With DFT-r2SCAN, we obtain for MgH(BH$_{4}$) (I2$_{1}$2$_{1}$2$_{1}$) a formation enthalpy of -0.23 eV/atom.